Simulation summary

When a surface Ni atom (bonded to 4 Si, and to N of the adsorbate; 0.3 Å above the adsorbate-free surface's top heavy atom) beside intact adsorbed N2 on pristine NiSi(010) in the Pnma setting with b as the smallest lattice parameter (surface coverage 0.89 nm⁻²) is calculated with r²SCAN ΔSCF on r²SCAN+rVV10 geometries (remark: its lab check passed, but had no case like this; the thin slab distorts; the surface is metastable, as it has a lower form; its calibration, in a metal, may not carry over), the core-level Ni 2p3/2 binding energy (from the Fermi level, calibrated to one measured line) is 853.21 eV.
We ran RPBE ΔSCF on r²SCAN+rVV10 geometries on a surface Ni atom (bonded to 6 Al and 4 Ni, and to B of the adsorbate; 0.1 Å below the adsorbate-free surface's top heavy atom) beside intact adsorbed BCl3 on pristine NiAl(110) (surface coverage 1.08 nm⁻²) (remark: its lab check passed, but had no case like this) and found that its core-level Ni 2p3/2 binding energy (from the Fermi level, calibrated to one measured line) is 853.20 eV and its core-level Ni 2p3/2 binding-energy shift (relative to the substrate's own line) is 0.33 eV.